Calculated properties

Fe-Ga compound FeGa in Cmcm; HSE12 (remark: not the ground state); electronic density of states near the Fermi level (within about 0.2 eV): 0.225 states/eV per atom; spin polarization P close to the Fermi level: -10.08 %; largest local magnetic moment (spin contribution): 3.042 μB
In-Hf-Zn compound In2HfZn3 in P4/mmm; WC; electronic density of states near the Fermi level (within about 0.2 eV): 0.385 states/eV per atom
Ir-Rh-In compound Ir3RhIn4 in Im-3m; GGA-PBEsol; formation enthalpy: -0.12 eV/atom
Sr2Co3Ge in R-3m; HSE06 hybrid DFT (remark: doubtful: the cell isn't fully relaxed); c44: -173.5 GPa; largest local magnetic moment (spin contribution): 1.996 μB